DFT results

| compound | symmetry | functional | bulk modulus [GPa] |
|---|---|---|---|
| Zr5FeZn4 | P4/mmm | DFT-PBEsol | 124 |
| VCo3Ni3 | P63/m | SevenNet-l3i5 (machine-learned potential) | 196 |
| Ti3TaNb2Ru6 | P-3m1 | DFT-PBEsol | 247 |
| ScRhCuAl | F-43m | DFT-PBEsol | 145 |
| Rh3Ni7 | C2/m | DFT-PBEsol | 233 |
| Fr2KYBr6 | Fm-3m | DFT-PBEsol | 15 |
| W2Fe3P | P63/mmc | SevenNet-0 (machine-learned potential) | 220 |
| Y4Po3Te | Pm-3m | DFT-PBEsol | 62 |